Simulation summary

formula, symmetry, system, theory, lowest optical phonon at the zone centre (negative if imaginary) [cm⁻¹]
MgSnTe₂, "R-3m, No. 166", at 1 GPa, GGA-PBEsol, 51.77
IBr (iodine monobromide), "P2₁/c, No. 14", at 4 GPa, r²SCAN+D3(BJ), 26.88
TiCoSi, P4/nmm, -, BEEF-vdW, 163.6
ordered In₀.₅Ga₀.₅As₀.₂₅P₀.₇₅, "P3m1, No. 156", -, HSE, 45.23
Zn6S2Te3Se, P1, -, SevenNet-l3i5+D3(BJ) (machine-learned potential), 44.90
D0a TiCu₃, -, -, EAM (force field), 71.67
Zr₂RuZn, "P4/mmm, No. 123", -, r²SCAN, 112.8
CaCd₃ZnTe₅, "R3m, No. 160", -, r²SCAN, 11.35
Ba₂ScBiO₆, "R-3, No. 148", -2% biaxial strain in the (0001) plane, HSE, -32.77
In₂Ga₂NSb₃, "Cm, No. 8", at 3 GPa, r²SCAN, 35.77
Cd₂PbS₂Te, "Imm2, No. 44", -, HISS, 32.86
chalcopyrite CuAlS2, I-42d, "+3% biaxial strain in the (110) plane, other dimensions held", GGA-PBEsol, 80.14
NiZrF₆, "R-3, No. 148", -, GGA-PBEsol, 37.14
ordered Sn₀.₂Si₀.₃Ge₀.₅, "R3m, No. 160", -, GFN1-xTB (tight binding), 27.74
Mg6TiO8, Fm-3m, +0.75% uniaxial strain along [001], DFT-LDA, 194.0
RbAgTe, "P4/nmm, No. 129", -, r²SCAN, 21.94